DFT results

When the (100) surface of BaSrRuO4 (I4mm) (7.8 Å film) is calculated with MACE-MPA-0 (machine-learned potential), the γ_surf is 0.87 J/m².